Computed values

1. NiAs-type SnIr: DFT (r2SCAN) Ir 5d electron count per atom (filled states) 8.2, occupied Ir 5d band centre relative to E_F -2.55 eV, Sn 5s electron count per atom (filled states) 1.4, occupied Sn 5s band centre relative to E_F -7.84 eV, Sn 5p electron count per atom (filled states) 2.4, occupied Sn 5p band centre relative to E_F -3.72 eV
2. Ga2IrRhLi4 (space group P-4m2): DFT (r2SCAN) closest Ir–Ga contact distance 2.56 Å, closest Li–Ga contact distance 2.56 Å, nearest-neighbour Li–Li distance 2.57 Å, closest Li–Rh contact distance 2.57 Å
3. PdSbAs2 (space group C2/m): DFT (r2SCAN) Pd 4d electron count per atom (filled states) 9.2, occupied Pd 4d band centre relative to E_F -3.46 eV, Sb 5s electron count per atom (filled states) 1.8, occupied Sb 5s band centre relative to E_F -9.22 eV, Sb 5p electron count per atom (filled states) 3.0, occupied Sb 5p band centre relative to E_F -3.49 eV
4. GaZn2Pd5Ca2 (space group P4/mbm): DFT (r2SCAN) reflectance at 450 nm 51 %, reflectance at 550 nm 52 %, reflectance at 633 nm 62 %, reflectance at 650 nm 64 %